Within DFT-r2SCAN, Ba$_{2}$Cu$_{2}$Se [R$\bar{3}$m, no. 166] is found to have a theoretical bandgap of 0.0 eV.